Relaxed structures from a DFT study of W on Hf's site near the interface of monoclinic HfO2(001) on amorphous SiO2

They can include metastable forms and reference structures, such as a clean host or a free molecule. Learned potentials proposed many of the starting structures, and made any amorphous part.

A periodic cell (Hf50O178Si39), relaxed in r2SCAN:
267
Lattice="11.4649 0 0 0.1224 11.5557 0 0 0 26.6217" pbc="T T T"
O 10.514 1.832 0.114
O 0.555 4.077 0.062
O 2.902 8.639 0.101
O 7.959 8.837 0.127
O 3.47 11.316 0.099
O 1.193 6.729 0.212
O 6.17 4.16 0.312
O 2.799 2.291 0.521
O 9.669 5.293 0.546
O 0.61 9.307 0.522
O 7.473 0.249 0.634
Hf 5.698 11.402 0.703
O 5.48 7.01 0.768
Hf 3.57 6.778 0.963
Hf 10.017 9.014 0.989
Hf 0.801 2.23 1.233
Hf 7.779 4.49 1.251
Hf 9.144 0.784 1.413
Hf 4.747 3.19 1.397
Hf 0.157 5.581 1.595
Hf 2.429 10.095 1.561
Hf 6.846 7.985 1.693
O 1.212 0.31 1.785
O 8.33 2.686 1.817
O 3.632 4.895 1.761
O 5.879 9.725 1.902
O 10.655 7.352 2.014
O 5.496 1.444 2.374
O 10.153 10.687 2.41
O 7.772 6.162 2.475
O 0.937 3.77 2.555
O 3.314 8.352 2.578
O 8.638 8.666 2.737
O 10.837 1.745 2.752
O 6.318 4.019 2.834
O 1.702 6.272 2.832
O 3.883 10.966 2.786
O 3.568 2.852 3.244
O 10.354 5.115 3.247
O 8.165 0.557 3.297
O 1.272 9.734 3.285
O 5.913 7.578 3.511
Hf 0.237 0.001 3.667
Hf 7.167 2.293 3.7
Hf 2.644 4.617 3.711
Hf 9.519 6.968 3.725
Hf 4.86 9.349 3.761
Hf 3.998 1.052 4.041
Hf 1.798 7.93 4.142
Hf 8.692 10.3 4.11
Hf 10.884 3.351 4.168
Hf 6.343 5.685 4.188
O 1.961 0.786 4.418
O 8.879 3.037 4.517
O 4.346 5.389 4.487
O 6.679 10.029 4.468
O 11.253 7.554 4.576
O 5.891 1.312 5.047
O 1.335 3.633 5.113
O 8.248 5.925 5.131
O 10.574 10.548 5.058
O 3.674 8.245 5.172
O 11.175 1.466 5.351
O 6.625 3.778 5.4
O 2.088 6.075 5.429
O 8.974 8.383 5.388
O 4.397 10.722 5.36
O 3.62 2.04 5.919
O 1.389 8.968 5.934
O 8.305 11.294 5.942
O 10.523 4.377 5.977
O 5.983 6.585 6.07
Hf 1.617 1.732 6.3
Hf 6.305 10.955 6.311
Hf 8.504 4.051 6.363
Hf 3.952 6.351 6.393
Hf 10.876 8.614 6.357
Hf 9.931 0.412 6.723
Hf 5.343 2.744 6.73
Hf 0.8 5.058 6.802
Hf 7.728 7.34 6.804
Hf 3.133 9.648 6.758
O 8.995 2.231 7.143
O 6.74 9.117 7.112
O 2.163 11.44 7.052
O 4.39 4.526 7.152
O 11.342 6.851 7.248
O 6.237 1.042 7.67
O 1.679 3.346 7.724
O 10.907 10.271 7.657
O 8.603 5.646 7.787
O 4.031 7.949 7.781
O 4.807 10.514 7.946
O 0.125 1.285 7.963
O 7.042 3.621 8.011
O 9.377 8.187 8.048
O 2.471 5.912 8.057
O 8.853 0.076 8.535
O 2.033 9.292 8.522
O 4.306 2.425 8.557
O 11.182 4.702 8.64
O 6.694 7.028 8.701
Hf 7.938 1.868 8.92
Hf 1.114 11.107 8.891
Hf 3.348 4.202 8.992
Hf 5.693 8.801 8.958
Hf 10.257 6.509 9.086
Hf 4.731 0.59 9.3
Hf 0.188 2.887 9.388
Hf 9.408 9.825 9.371
Hf 7.127 5.199 9.454
Hf 2.521 7.549 9.47
O 2.733 0.244 9.681
O 7.419 9.529 9.739
O 9.663 2.433 9.883
O 5.12 4.884 9.877
O 0.556 7.096 9.936
O 11.288 10.119 10.218
O 6.619 0.831 10.267
O 2.051 3.166 10.318
O 8.992 5.375 10.423
O 4.457 7.725 10.409
O 5.162 10.223 10.528
O 0.486 0.983 10.559
O 7.359 3.285 10.553
O 2.855 5.593 10.655
O 9.716 7.912 10.743
O 4.344 1.608 11.089
O 2.138 8.835 11.124
O 8.995 10.948 11.151
O 11.281 3.858 11.278
Hf 2.34 1.199 11.544
O 6.74 6.106 11.539
Hf 9.242 3.617 11.61
Hf 7.087 10.449 11.618
Hf 4.735 5.91 11.651
Hf 0.142 8.244 11.726
Hf 6.158 2.184 11.811
Hf 10.779 11.527 11.847
Hf 3.883 9.457 11.918
Hf 1.582 4.581 12.052
Hf 8.442 7.018 12.391
O 7.556 8.749 12.386
O 3.056 11.136 12.372
O 5.032 3.841 12.509
O 1.491 6.872 12.588
O 11.029 9.827 12.727
O 9.667 1.647 12.813
O 7.237 0.657 12.895
O 2.563 2.877 12.862
O 4.035 7.706 13.025
O 7.634 3.063 13.068
O 9.383 4.924 13.114
O 5.489 10.491 13.103
O 0.726 0.654 13.157
O 10.513 7.061 13.186
O 3.314 5.385 13.294
O 4.801 1.577 13.627
Si 4.021 3.083 13.561
Si 2.742 6.878 13.612
Si 8.277 1.695 13.665
O 0.508 4.774 13.68
Si 10.618 5.576 13.959
Si 5.058 0.027 14.26
O 1.625 9.819 14.28
O 8.108 6.923 14.373
Si 0.864 11.29 14.478
O 3.898 3.498 15.073
O 2.317 7.398 15.09
O 3.959 11 15.104
O 10.817 11.039 15.065
O 8.23 1.665 15.289
O 6.166 0.231 15.408
O 8.966 9.137 15.542
O 10.436 5.389 15.561
Si 1.619 8.792 15.55
O 1.561 0.415 15.723
Si 8.254 7.677 15.773
O 11.528 8.64 15.945
Si 10.363 9.785 16.003
Si 6.915 1.377 16.249
Si 2.928 11.111 16.327
O 6.022 2.733 16.436
O 6.792 7.85 16.42
Si 4.629 3.578 16.498
O 2.443 9.594 16.709
O 4.805 5.157 16.775
O 9.075 6.934 16.991
Si 10.289 5.875 17.093
O 3.561 2.971 17.538
O 10.248 10.331 17.504
O 3.452 0.316 17.585
O 0.197 6.582 17.584
O 7.229 0.782 17.719
O 4.599 7.709 17.666
Si 6.111 8.316 17.791
Si 4.236 6.145 17.933
O 6.346 9.904 17.873
O 2.658 5.98 18.133
O 10.039 4.715 18.244
Si 3.109 1.687 18.39
O 1.532 1.699 18.707
Si 7.057 11.079 18.729
Si 1.246 6.375 18.788
Si 10.09 10.584 19.077
O 6.686 7.698 19.193
O 5.02 5.655 19.26
O 8.493 10.683 19.387
O 10.767 0.374 19.461
O 1.393 7.728 19.641
O 4.006 1.732 19.716
Si 10.743 4.395 19.704
O 0.689 5.192 19.74
Si 0.411 1.472 19.86
O 10.787 9.376 19.911
O 5.969 11.375 19.886
O 11.045 2.842 19.988
Si 6.178 6.434 20.065
O 7.423 5.461 20.341
Si 0.768 8.926 20.5
O 1.848 10.146 20.465
Si 4.85 0.785 20.707
O 9.834 4.868 20.962
O 1.208 1.018 21.22
O 5.878 1.709 21.53
O 5.495 6.823 21.494
O 3.706 0 21.584
Si 8.363 5.018 21.579
Si 2.221 11.253 21.605
O 5.25 4.191 21.988
O 0.584 8.485 22.053
O 7.78 3.597 22.168
Si 6.278 3.002 22.388
Si 5.058 5.695 22.573
O 8.324 6.19 22.723
O 1.733 10.617 23.039
O 3.565 5.824 23.113
Si 0.77 9.332 23.418
O 6.085 2.481 23.919
O 6.021 5.816 23.869
Si 7.41 6.595 24.019
O 10.794 9.801 23.961
O 10.146 0.691 24.339
O 7.125 8.157 24.279
O 11.262 2.974 24.424
O 1.723 4.685 24.369
O 8.296 10.402 24.511
O 3.554 1.425 24.597
Si 3.237 5.174 24.57
O 1.36 8.401 24.602
O 10.719 5.488 24.769
Si 9.825 10.755 24.813
Si 4.829 2.428 24.914
O 4.153 3.885 24.948
Si 0.35 4.352 25.075
Si 11.113 1.601 25.215
O 8.155 6.015 25.343
Si 7.289 9.408 25.314
O 1.147 1.054 25.675
O 3.472 6.223 25.719
O 5.957 10.195 25.734
Si 9.704 6.207 25.795
Si 2.78 1.085 25.985
O 10.157 7.718 26.015
Si 1.403 8.213 26.201
O 5.238 1.826 26.384
O 9.995 10.759 26.432

A periodic cell (Hf99O356Si78W, charge +2), relaxed in HSE06:
534
Lattice="11.5873 11.5557 0 -11.3424 11.5557 0 0 0 26.6217" pbc="T T T"
O -0.937 1.84 0.103
O 0.544 4.102 0.079
O -3.479 8.798 0.093
O 7.945 8.832 0.088
O 3.451 11.32 0.08
O -7.963 11.36 0.099
O -0.835 13.381 0.106
O 0.657 15.637 0.053
O 3.026 20.214 0.091
O 1.314 18.311 0.217
O 1.365 6.742 0.338
O 6.288 15.695 0.318
O -5.197 15.833 0.335
O -1.833 5.288 0.539
O 0.625 9.294 0.51
O 2.913 13.844 0.518
O -8.532 13.896 0.519
O -1.694 16.863 0.509
O 0.738 20.877 0.502
O -3.874 11.818 0.613
O 7.601 11.815 0.603
O 5.329 7.191 0.694
Hf -5.76 11.388 0.672
Hf 5.72 11.43 0.654
W 3.606 6.897 0.842
O -6.012 7.015 0.762
Hf -1.467 9.007 0.993
Hf 3.666 18.335 0.956
Hf -1.291 20.584 0.954
Hf 0.798 2.228 1.239
Hf 0.915 13.793 1.215
Hf -3.545 16.05 1.241
Hf -3.707 4.476 1.266
Hf -2.205 12.336 1.404
Hf 9.266 12.347 1.409
Hf 4.848 14.743 1.393
Hf -6.574 14.754 1.385
Hf 2.394 10.125 1.511
O 3.615 5.254 1.625
Hf 0.107 5.565 1.632
Hf -9.032 10.108 1.557
Hf 0.266 17.149 1.58
Hf -4.647 7.984 1.678
Hf 6.917 8.05 1.71
O 1.325 11.846 1.761
O -10.123 11.88 1.783
O -3.03 14.238 1.802
O 8.441 14.23 1.823
O 3.744 16.449 1.759
O -5.593 9.74 1.885
O 5.883 9.732 1.887
O -0.817 7.353 2.034
O -0.714 18.917 2.004
O 3.275 8.111 2.349
O -5.881 13.048 2.333
O -1.319 10.675 2.4
O 10.141 10.684 2.402
O 5.568 12.963 2.352
O -3.613 17.735 2.417
O -3.729 6.165 2.47
O 1.031 15.333 2.537
O 0.911 3.758 2.569
O -8.169 8.372 2.568
O -0.644 1.734 2.74
O -2.844 8.663 2.717
O 8.606 8.674 2.715
O -0.498 13.282 2.735
O 3.833 10.864 2.795
O -7.586 10.991 2.78
O -5.039 15.573 2.818
O 6.424 15.555 2.834
O 1.813 17.828 2.815
O 1.533 6.19 2.982
O -7.79 14.521 3.143
O -1.18 5.091 3.225
O 1.307 9.698 3.248
O 3.671 14.396 3.229
O -1.019 16.669 3.212
O -3.193 12.11 3.273
O 8.26 12.099 3.27
O 1.389 21.304 3.267
O 5.866 7.557 3.415
O -5.572 7.59 3.492
Hf -1.997 6.962 3.725
Hf 0.344 11.539 3.659
Hf -11.113 11.558 3.662
Hf 7.267 13.835 3.699
Hf -4.175 13.851 3.691
Hf 2.75 16.169 3.697
Hf -1.82 18.516 3.722
Hf 2.536 4.629 3.819
Hf 4.882 9.34 3.761
Hf -6.622 9.367 3.754
Hf 4.089 12.588 4.029
Hf -7.378 12.666 4.007
Hf -2.799 10.298 4.109
Hf 8.684 10.313 4.117
Hf 1.909 19.491 4.135
Hf -0.636 3.338 4.18
Hf -5.157 5.688 4.184
Hf 1.699 7.9 4.157
Hf -0.471 14.903 4.157
Hf -5.039 17.234 4.177
O 2.063 12.322 4.398
O -9.397 12.393 4.391
O -2.618 3.011 4.527
O 4.303 5.385 4.466
O -4.807 10.037 4.458
O 6.659 9.995 4.464
O -2.478 14.594 4.5
O 4.442 16.946 4.477
O -0.27 7.539 4.607
O -0.104 19.112 4.562
O -0.91 10.546 5.042
O 10.553 10.567 5.046
O -5.49 12.895 5.007
O 5.982 12.859 5.025
O 1.284 3.65 5.133
O -3.254 5.928 5.123
O 3.609 8.261 5.068
O 1.436 15.188 5.094
O -3.13 17.494 5.09
O -7.811 8.264 5.158
O -0.298 1.471 5.345
O 4.397 10.711 5.347
O -7.086 10.751 5.34
O -0.18 13.017 5.325
O -2.527 8.389 5.375
O 6.726 15.329 5.389
O -4.729 15.35 5.379
O 2.193 17.636 5.408
O -2.373 19.944 5.363
O 2.072 6.07 5.475
O 1.345 8.945 5.929
O -3.182 11.309 5.914
O 8.28 11.308 5.912
O 3.72 13.582 5.886
O -7.753 13.669 5.852
O -0.839 15.947 5.938
O 1.491 20.535 5.91
O -0.979 4.384 5.965
O -5.513 6.589 6.049
O 5.952 6.627 6.008
Hf 1.599 1.74 6.305
Hf -5.185 10.965 6.298
Hf 6.281 10.965 6.315
Hf 1.718 13.292 6.288
Hf -2.852 15.617 6.349
Hf -2.997 4.055 6.37
Hf 3.938 6.354 6.392
Hf -0.639 8.619 6.376
Hf 4.048 17.914 6.385
Hf -0.478 20.177 6.352
Hf -8.351 9.662 6.749
Hf 3.094 9.655 6.731
Hf -1.437 11.981 6.718
Hf 10.027 11.98 6.731
Hf -6.021 14.32 6.718
Hf 5.433 14.306 6.722
Hf 0.747 5.069 6.842
Hf -3.779 7.349 6.806
Hf 0.9 16.622 6.793
Hf -3.638 18.911 6.791
O 2.132 11.437 7.027
O -9.317 11.457 7.035
O -4.756 9.129 7.099
O 6.728 9.132 7.103
O -2.367 13.799 7.126
O 9.096 13.794 7.145
O 4.484 16.085 7.135
O 4.385 4.551 7.152
O -0.019 18.415 7.233
O -0.154 6.862 7.267
O -0.592 10.28 7.645
O -5.14 12.613 7.64
O -0.463 21.833 7.642
O 1.643 3.351 7.724
O 4 7.967 7.724
O 6.328 12.603 7.655
O 1.773 14.904 7.703
O -2.901 5.655 7.777
O -7.466 7.959 7.764
O -2.772 17.215 7.75
O -6.681 10.521 7.928
O 4.782 10.516 7.925
O 0.229 12.84 7.94
O 0.102 1.283 7.954
O -2.12 8.195 8.037
O -4.321 15.181 7.985
O 7.138 15.174 7.998
O 2.572 17.468 8.036
O -1.987 19.745 8.026
O 2.454 5.909 8.065
O 2.014 9.3 8.502
O -2.522 11.64 8.509
O 8.94 11.63 8.513
O -7.08 13.982 8.511
O 4.396 13.984 8.529
O 2.131 20.859 8.499
O -0.321 4.705 8.638
O -0.188 16.261 8.605
O -4.804 7.037 8.68
O 6.652 7.028 8.653
Hf -5.802 8.81 8.949
Hf 5.663 8.808 8.941
Hf -10.377 11.11 8.885
Hf 1.088 11.11 8.881
Hf -3.433 13.432 8.904
Hf 8.031 13.425 8.917
Hf 3.323 4.207 8.994
Hf 3.446 15.762 8.98
Hf -1.248 6.517 9.097
Hf -1.11 18.066 9.071
Hf -6.648 12.157 9.288
Hf 4.818 12.151 9.292
Hf 0.154 2.886 9.397
Hf -2.094 9.838 9.37
Hf 9.373 9.824 9.369
Hf 0.28 14.449 9.375
Hf -4.248 16.765 9.441
Hf -4.372 5.206 9.453
Hf 2.478 7.555 9.467
Hf 2.612 19.111 9.462
O -4.079 9.541 9.728
O 7.385 9.526 9.73
O -8.64 11.817 9.664
O 2.824 11.816 9.658
O -1.832 2.428 9.879
O 0.523 7.092 9.94
O -1.707 13.992 9.86
O -6.249 16.438 9.867
O 5.213 16.444 9.863
O 0.65 18.652 9.922
O -0.21 10.139 10.199
O -4.761 12.407 10.244
O -0.088 21.694 10.199
O 2.018 3.183 10.312
O 6.704 12.399 10.255
O 2.142 14.738 10.299
O -2.506 5.373 10.403
O -7.04 7.741 10.387
O 4.419 7.739 10.37
O -2.379 16.928 10.377
O -6.331 10.234 10.512
O 5.134 10.229 10.51
O 0.586 12.55 10.544
O -4.005 14.849 10.526
O 7.457 14.846 10.537
O 0.465 0.992 10.553
O 2.956 17.161 10.636
O 2.837 5.6 10.652
O -1.775 7.917 10.731
O -1.648 19.471 10.722
O 2.106 8.827 11.111
O 8.966 10.948 11.135
O -2.498 10.955 11.134
O -7.03 13.19 11.056
O 4.434 13.18 11.062
O 2.233 20.386 11.104
O -0.092 15.424 11.244
O -0.216 3.859 11.265
O -4.755 6.116 11.514
Hf -9.025 12.768 11.537
Hf 2.438 12.769 11.53
O -4.627 17.677 11.499
Hf -2.253 3.618 11.602
Hf 4.707 5.917 11.639
Hf -4.408 10.461 11.608
Hf 7.058 10.457 11.609
Hf -2.127 15.177 11.585
Hf 4.826 17.475 11.638
Hf 0.111 8.243 11.728
Hf 0.236 19.798 11.717
Hf -0.71 11.534 11.837
Hf 10.752 11.531 11.841
Hf -5.217 13.759 11.795
Hf 6.245 13.753 11.804
Hf -7.611 9.463 11.904
Hf 3.853 9.465 11.9
Hf 1.549 4.593 12.05
Hf 1.672 16.149 12.035
O -8.444 11.138 12.335
O 3.015 11.136 12.33
Hf -3.065 7.03 12.404
O -3.951 8.759 12.371
O 7.519 8.758 12.377
Hf -2.937 18.586 12.394
O -6.334 15.42 12.491
O 5.128 15.414 12.495
O 1.46 6.866 12.587
O 1.584 18.423 12.577
O -0.46 9.834 12.707
O -0.332 21.385 12.704
O -1.711 13.209 12.788
O 9.752 13.202 12.8
O 2.661 14.447 12.844
O 2.543 2.892 12.853
O -4.14 12.231 12.871
O 7.323 12.224 12.879
O -7.459 7.693 12.99
O 4.008 7.692 12.982
O -3.731 14.627 13.035
O 7.732 14.621 13.045
O -2.129 4.944 13.089
O -6.013 10.513 13.085
O 5.448 10.511 13.083
O 0.813 12.206 13.15
O -2 16.501 13.073
O -0.99 7.065 13.179
O -10.651 12.202 13.154
O -0.864 18.622 13.172
O 3.283 5.383 13.285
O 3.403 16.937 13.275
Si 2.72 6.878 13.598
O -6.56 13.162 13.589
O 4.897 13.157 13.595
Si -3.097 13.262 13.643
Si -7.345 14.67 13.55
Si 4.113 14.666 13.551
O 0.582 16.327 13.645
Si 2.838 18.432 13.595
O 0.458 4.774 13.659
Si 8.365 13.255 13.653
Si -0.892 5.576 13.945
Si -0.766 17.132 13.934
Si -6.309 11.617 14.236
Si 5.153 11.611 14.238
O 1.601 9.825 14.266
O 1.726 21.377 14.268
O -3.404 6.932 14.372
O -3.276 18.47 14.363
Si -10.64 11.278 14.473
Si 0.826 11.285 14.471
O 2.318 7.416 15.068
O -0.679 11.017 15.058
O 10.783 11.008 15.055
O -7.549 11.076 15.07
O 3.917 11.059 15.072
O -7.44 15.07 15.065
O 4.004 15.063 15.066
O 2.434 18.963 15.066
O -3.143 13.238 15.263
O 8.317 13.234 15.273
O -5.204 11.813 15.381
O 6.256 11.811 15.384
O -1.075 5.371 15.539
Si 1.619 8.805 15.539
O -0.944 16.923 15.529
Si 1.746 20.357 15.541
O -2.493 9.101 15.559
O 8.98 9.08 15.55
O -9.839 11.959 15.725
O 1.634 11.968 15.717
Si -3.242 7.663 15.784
Si -3.115 19.201 15.774
O 0.074 8.644 15.957
Si -1.107 9.769 16.012
O 0.205 20.2 15.967
Si -0.985 21.315 16.01
Si -4.447 12.944 16.235
Si 7.007 12.946 16.239
Si -8.565 11.133 16.307
Si 2.899 11.133 16.306
O -4.696 7.877 16.426
O 6.769 7.865 16.407
O -5.335 14.298 16.441
O 6.117 14.298 16.434
Si -6.726 15.142 16.498
Si 4.724 15.14 16.498
O -8.995 9.601 16.677
O 2.455 9.606 16.681
O 4.788 5.162 16.786
O 4.895 16.715 16.781
O -2.445 6.881 16.986
O -2.326 18.415 16.98
Si -1.221 5.835 17.078
Si -1.093 17.378 17.071
O -1.225 10.318 17.508
O 10.224 10.311 17.503
O -7.802 14.532 17.523
O 3.657 14.528 17.533
O 0.144 6.55 17.566
O 4.573 7.717 17.645
O -7.932 11.887 17.571
O 3.535 11.886 17.568
O 0.267 18.098 17.565
O -6.891 7.711 17.662
O -4.128 12.331 17.692
O 7.321 12.34 17.7
Si -5.386 8.324 17.797
Si 6.08 8.329 17.771
Si 4.198 6.159 17.922
O -5.163 9.911 17.898
O 6.314 9.913 17.865
Si 4.322 17.708 17.931
O 2.619 5.996 18.102
O 2.742 17.554 18.116
O -1.454 4.667 18.217
O -1.319 16.203 18.208
Si 3.202 13.248 18.386
Si -8.265 13.256 18.377
O 1.504 1.72 18.698
Si -4.427 11.091 18.721
Si 7.031 11.087 18.715
O 1.63 13.257 18.72
Si 1.2 6.352 18.761
Si 1.32 17.911 18.765
Si -1.398 10.579 19.075
Si 10.061 10.583 19.07
O -4.81 7.695 19.19
O 6.658 7.709 19.168
O 4.958 5.69 19.268
O 5.092 17.223 19.265
O -2.993 10.689 19.374
O 8.466 10.695 19.372
O 10.87 11.924 19.435
O -0.595 11.919 19.458
O 1.328 7.696 19.629
O 1.437 19.259 19.628
Si -0.751 4.367 19.678
O 0.662 5.159 19.707
O -7.369 13.293 19.703
O 4.099 13.276 19.71
Si -0.621 15.914 19.675
O 0.785 16.715 19.71
Si 0.385 1.463 19.843
O -0.716 9.373 19.923
O -5.49 11.424 19.887
O 5.954 11.384 19.878
Si 0.513 13.008 19.867
O -0.599 20.94 19.925
O -0.452 2.823 19.997
Si 6.143 6.456 20.037
O -0.318 14.374 20.014
Si -5.323 6.433 20.055
O -4.085 5.449 20.321
O -3.97 17.02 20.304
Si 0.724 8.897 20.491
O -9.646 10.111 20.451
O 1.823 10.097 20.467
Si 0.845 20.465 20.49
Si 4.943 12.33 20.696
Si -6.526 12.35 20.693
O -1.664 4.861 20.923
O -1.547 16.417 20.907
O -10.157 12.547 21.194
O 1.306 12.525 21.222
Si -3.131 5.004 21.541
O -5.988 6.823 21.492
O 5.486 6.86 21.478
O -7.663 11.538 21.549
O 5.952 13.259 21.536
Si -3.011 16.576 21.521
Si -9.266 11.229 21.572
Si 2.204 11.209 21.593
O 3.805 11.524 21.564
O -5.545 13.287 21.559
O 0.541 8.448 22.046
O 5.357 15.749 22
O -6.127 15.787 22
O 0.672 20.03 22.048
O 7.881 15.14 22.139
O -3.601 15.165 22.124
Si -5.099 14.587 22.367
Si 6.381 14.551 22.371
Si 5.059 5.743 22.555
Si 5.17 17.255 22.57
O -3.155 6.176 22.688
O -3.038 17.753 22.662
O -9.743 10.607 23.016
O 1.732 10.559 23.033
O 3.57 5.887 23.128
O 3.68 17.379 23.119
Si 0.752 9.29 23.401
Si 0.882 20.885 23.398
O -5.448 5.837 23.861
O 6.203 14.038 23.91
O -5.266 14.113 23.92
O -5.329 17.433 23.856
Si -4.056 6.609 23.973
O -0.666 9.779 23.979
Si -3.919 18.184 23.958
O -0.551 21.364 23.957
O -4.331 8.175 24.229
O 7.148 8.191 24.227
O -1.186 12.234 24.337
O 10.3 12.263 24.332
O -0.117 2.969 24.421
O 1.722 4.797 24.436
O -0.115 14.539 24.42
O 1.85 16.203 24.367
O -3.161 10.406 24.506
O 8.3 10.44 24.495
Si 3.246 5.211 24.553
O 1.319 8.328 24.588
O -7.776 13.042 24.61
O 3.668 12.992 24.584
Si 3.353 16.723 24.566
O 1.477 19.967 24.59
O -0.765 5.457 24.769
Si -1.633 10.748 24.809
Si 9.833 10.776 24.793
O -0.605 17.062 24.754
Si -6.506 14.042 24.918
Si 4.947 13.99 24.896
O 4.279 15.445 24.958
O -7.197 15.503 24.991
Si 0.351 4.357 25.092
Si 0.466 15.906 25.06
Si -0.321 1.604 25.213
Si -0.239 13.164 25.204
O -3.298 6.076 25.31
Si -4.162 9.395 25.287
Si 7.295 9.43 25.27
O -3.174 17.606 25.282
O 3.526 6.29 25.723
O -5.489 10.174 25.729
O 5.958 10.193 25.705
O -10.172 12.621 25.701
O 1.265 12.64 25.674
O 3.561 17.769 25.721
Si -1.765 6.197 25.79
Si -1.637 17.777 25.759
Si -8.542 12.681 25.994
Si 2.899 12.657 25.969
O -1.181 19.282 26.005
O -1.188 7.664 26.056
Si 1.36 8.187 26.185
Si 1.534 19.782 26.182
O -1.47 10.74 26.43
O 9.99 10.771 26.414
O 5.341 13.374 26.367
O -6.082 13.452 26.387
O 2.917 8.624 26.614
